Computed values

Formula & System & Method & Remark & Distance from the film's outermost cations to the electrode's first plane [Å] & Buckling of the electrode's first plane [Å] & Bader charge of the nearer half of the electrode [e/nm²] & Mean Bader charge of the film's outermost H [e] & Mean Bader charge of the film's outermost O [e] & Greatest height of the film's H beyond its outermost cations [Å] \\
\hline
short-circuited Ru(0001)/HfO$_2$(111)/Ru(0001) capacitor with a polar Pca2_1 film & 6 cation planes thick, hcp Ru strained to fit the film, abrupt single-domain model, polarization counted from cubic fluorite, with 1/2 O added and 1/2 H added for each outermost cation at its top interface, polarized away from the top interface, at the interface that the polarization points away from & r2SCAN+rVV10 & not checked against measurements & 3.41 & 0.27 & 4.79 & 0.16 & -1.21 & 2.39 \\